DFT results

Calculations on the band of the Si-O stretch of O bonded to B and Si (mixed with the bend of OH bonded to Si; motion of the slab's own bonds; one mode per cell) at the reacting site after the step O-H* + BCl3 → O-BCl2* + HCl on (101) surface of α-cristobalite SiO2 with 4.9 Q³ silanols/nm² (1.6 nm² supercell) with rev-vdW-DF2 (remark: not checked against measurements; the product may have lower forms) yield an infrared intensity per cell for polarization perpendicular to the surface of 190 km/mol.